Crystal	Space group	Case	Method	Result
HfZrGe2O8	C2	In substituting for Ge (site 2 of 2), 1 in 4	r2SCAN	total spin magnetic moment of the cell 0.999 μ_B; largest on-site spin moment 0.111 μ_B
Al4P3As	Amm2	-	PET-OMat-S (machine-learned potential)	mean atomic volume 21.5 Å³ per atom
α-MgCl2	R-3m	sheet, 2 layers	WC	average electron effective mass 0.37 m0
LiGaAsI	No. 160	(11-20) slab, d_slab = 12.4 Å	LDA	ionization potential 5.24 eV
R8 silicon	-	neutral vacancy (VSi) (site 1 of 2), 32-atom supercell, referenced to the pure elements	SCC-DFTB (tight binding)	E_form 1.74 eV
Si2SnGe	No. 115	substitutional Bi on the Ge site (BiGe), substituted fraction x = 1/8	r2SCAN	length of lattice vector a 4.128 Å; cell parameter along the c axis 5.831 Å; ⟨d⟩ from the doped site to its 4 NNs 2.722 Å; per-atom volume change ΔV/V_0 2.822 %
GaAsP2	No. 8	two-dimensional crystal, 2-layer	PBE+D3(BJ)	cleaving energy 0.99 J/m^2
Sc2Ge2Te5	No. 164	substitutional As on the Te site (AsTe) (next to 6 Ge), substituted fraction x = 1/20	LDA	ΔE_sub 0.36 eV